First-principles data

At the RPBE on r2SCAN geometries level, the recoil ejection of H2S from the surface of zinc-blende ZnS(110), with one H2S for each top Zn, a third of them split into SH and H (1.22 nm² cell, 0 K, initial velocity along the outward normal given to the whole H₂S unit, which is anchored by 1 S-Zn bond and whose S sits 0.76 Å below the top atom) (remark: not checked against measurements) shows a ΔE for removal of neutral H₂S to infinity (all atoms frozen) of 0.37 eV.

At the RPBE on r2SCAN geometries level, the recoil ejection of WO from the surface of clean monoclinic WO₃(001) surface (WO launched as a whole along the outward normal, its W having 5 bonds to surface O and lying 1.65 Å below the outermost atom, 1.08 nm² surface cell, T = 0 K) (remark: not checked against measurements) shows a ΔE for removal of neutral WO to infinity (all atoms frozen) of 17.48 eV.

According to DFT (r2SCAN), the recoil ejection of Al from the surface of F/Al(100) at a coverage of 12.6 atoms/nm² (kick along the outward normal to the Al atom, which has 6 Al-F and 2 Al-Al bonds to the surface and lies 1.16 Å below the highest atom, 1.27 nm² cell at 0 K) (remark: this method missed its lab check on differences between elements' cohesive energies) has an energy to remove a neutral Al atom to infinity without relaxation of 12.72 eV.

At the RPBE on r2SCAN geometries level, the recoil ejection of Br from the surface of initially bare monoclinic HfO2(-111), then modified (added HBr: 0.8 per nm²) (kick along the outward normal to the Br atom, which has 3 Br-Hf bonds to the surface and is outermost, 1.31 nm² cell at 0 K) (remark: not checked against measurements) shows an energy to remove a neutral Br atom to infinity without relaxation of 4.48 eV.

At the DFT (r2SCAN) level, the recoil ejection of Cl from the surface of initially bare Ge(100), with buckled dimers (p(2×2)), then modified (added Cl: 3.1 per nm²) (kick along the outward normal to the Cl atom, which has 1 Cl-Ge bond to the surface and is outermost, 1.28 nm² cell at 0 K) (remark: this method missed its lab check on differences between elements' cohesive energies) shows an energy to remove a neutral Cl atom to infinity without relaxation of 3.57 eV.

According to r2SCAN+rVV10 on r2SCAN geometries, the recoil ejection of F from the surface of fluorinated bixbyite In2O3(111), with 10.1 F per nm² (F knocked outward at 0° to the surface normal, starting 0.39 Å below the highest atom, 2 F-In bonds to the substrate, 1.78 nm² supercell at 0 K) (remark: not checked against measurements) has an energy to remove a neutral F atom to infinity without relaxation of 5.37 eV.

According to RPBE on r2SCAN geometries, the recoil ejection of SiCl from the surface of Cl-modified (100) Si (2×1 reconstruction, starting termination of 1 OH + 1 H per dimer, OH on one side of the row only, 0.8 Cl-for-OH substitutions per nm²) (recoil group: whole SiCl, direction: outward normal, Si-Si bonds to surface: 3, depth of group's Si below highest atom: 2.10 Å, cell: 1.18 nm², temperature: 0 K) (remark: the same calculation in r2SCAN missed its lab check on differences between elements' cohesive energies) has a ΔE for removal of neutral SiCl to infinity (all atoms frozen) of 5.61 eV.

According to PBEsol on r2SCAN geometries, the recoil ejection of Si(NH2) from the surface of amorphous Si₂N₂O with 1.7 NH₂, 3.4 OH and 3.4 NH per nm² (kick away from the surface along its normal, on Si(NH₂) as a whole, 2 Si-O and 1 Si-N anchoring bonds, Si 2.33 Å below the topmost atom, 1.18 nm² cell, 0 K) (remark: not checked against measurements; a learned potential made the glass) has a ΔE for removal of neutral Si(NH₂) to infinity (all atoms frozen) of 14.28 eV.

At the r2SCAN+rVV10 on r2SCAN geometries level, the recoil ejection of N from the surface of F/H-terminated AlN(101̄0) surface, with one F atop every topmost Al and one H atop every topmost N (N knocked outward at 0° to the surface normal, starting 2.47 Å below the highest atom, 4 N-Al bonds to the substrate, 0.93 nm² supercell at 0 K) (remark: not checked against measurements) shows an energy to remove a neutral N atom to infinity without relaxation of 11.87 eV.

At the DFT (r2SCAN) level, the recoil ejection of AlF from the surface of rearranged form of amorphous Al2O3 with F, then modified (O replaced by 2 F: 0.9 per nm²) (kick along the outward surface normal applied to AlF as a unit, bridging ligands included, 3 Al-O, 1 Al-F and 1 F-Al surface bonds, Al 3.95 Å beneath the topmost atom, 1.11 nm² supercell, T = 0 K) (remark: not checked against measurements; a learned potential made the glass) shows a ΔE for removal of neutral AlF to infinity (all atoms frozen) of 14.20 eV.

At the DFT (r2SCAN) level, the recoil ejection of Ag from the surface of clean (100)-oriented silver surface (outward normal recoil of the highest atom, an Ag with 8 Ag-Ag surface bonds, cell area 1.33 nm², 0 K) (remark: this method missed its lab check on differences between elements' cohesive energies) shows an energy to remove a neutral Ag atom to infinity without relaxation of 3.38 eV.

At the HSE06 on r2SCAN geometries level, the recoil ejection of F from the surface of rearranged form of fluorinated β-Ga2O3(010), with terminal F and bridging F (kick 25° from the outward normal at a random open azimuth to the F atom, which has 1 F-Ga bond to the surface and is outermost, 1.37 nm² cell at 0 K) (remark: not checked against measurements) shows an energy to remove a neutral F atom to infinity without relaxation of 5.06 eV.

According to DFT (r2SCAN), the recoil ejection of Cl from the surface of Cl/Cu(111) at a coverage of 9.1 atoms/nm² (0.66 nm² slab at 0 K, outermost Cl launched along the outward normal, 3 bonds to substrate Cu) (remark: this method missed its lab check on differences between elements' cohesive energies) has an energy to remove a neutral Cl atom to infinity without relaxation of 2.66 eV.

According to DFT (r2SCAN), the recoil ejection of ZrCl3 from the surface of monoclinic ZrO₂(1̄11), starting from the bare surface, with 2 Cl put in place of O at 5.3 per nm² (ZrCl₃ launched as a whole along the outward normal, its Zr having 3 bonds to surface Cl and lying 1.59 Å below the outermost atom, 1.33 nm² surface cell, T = 0 K) (remark: not checked against measurements) has a ΔE for removal of neutral ZrCl₃ to infinity (all atoms frozen) of 6.03 eV.

At the PBEsol on r2SCAN geometries level, the recoil ejection of Ni from the surface of bare NiAl(110) slab (out-of-plane outward kick to Ni, surface bonds 4 Ni-Ni and 6 Ni-Al, 0.17 Å below the highest atom, 0.92 nm² cell, T 0 K) (remark: not checked against measurements) shows an energy to remove a neutral Ni atom to infinity without relaxation of 6.77 eV.

According to PBEsol on r2SCAN geometries, the recoil ejection of Br from the surface of initially bare amorphous InGaZnO4, then modified (added HBr: 1.7 per nm²) (kick along the outward normal to the Br atom, which has 1 Br-Ga bond to the surface and lies 0.52 Å below the highest atom, 1.16 nm² cell at 0 K) (remark: not checked against measurements; a learned potential made the glass) has an energy to remove a neutral Br atom to infinity without relaxation of 3.97 eV.